Computed values

Compound & Method & Remark & Thermochemical threshold energy at 0 K [eV] \\
\hline
the gas-phase dissociative ionization e⁻ + AlMe2(OH) → AlMe(OH)⁺ + CH3 + 2 e⁻ & ωB97M-V//ωB97X-D3(BJ) & not checked against measurements & 10.07 \\